PBEsol predicts that an isolated Zn adatom on Zr(0001) (remark: the same calculation in r2SCAN+rVV10 missed its lab check on barriers) has a ΔE$_{hop}$, easy direction of 0.112 eV. DD-PBE0 on HSE06 geometries predicts that Ca$_{\mathrm{Ga}}$ in GaN (charge 0, spin 1/2, about Cs symmetry, nucleus: Ga with 4 N at 1.94 to 1.96 Å, 3.4 Å from the atom with the most spin, mean of 2 alike) has a spin-up minus spin-down electron count in the atom's Voronoi cell of -0.002 electrons. TASK on r²SCAN geometries gives heavily germanium-doped InN (P63mc, 6.25% of the indium replaced, 2.0×10²¹ dopant atoms/cm³) (neutral dopants in a periodic supercell, undoped r2SCAN lattice parameters, without SOC) (remark: the same calculation in HSE06 missed its lab check) an optical effective mass along the c axis (undoped host, rigid bands, same electron concentration) of 0.498 mₑ and a basal-plane (⊥ c) electron conductivity mass of the pristine host under equivalent rigid-band n-type doping of 0.539 mₑ. r²SCAN+rVV10 gives one He atom in a-Hf$_2$Si$_2$O$_5$N$_2$ (at the minimum-energy site of one simulation cell, centre 2.55 Å from the closest atom of the guest-free glass, closest contact He···O = 2.59 Å) (remark: not checked against measurements; a learned potential made the glass; a structure isn't fully relaxed) an energy of solution from the gas phase (negative if energetically favourable) of 0.06 eV and a ZPE correction to the solution energy of 0.04 eV.